{"formula": "the reaction CHCHCHCHCH* + O* → CHCHCCHCH* + OH* on Ir(100)", "xc": "RPBE//rev-vdW-DF2", "remark": "a lower path, on which other bonds change too, may exist", "activation energy relative to the separately adsorbed reactants [eV]": 1.56}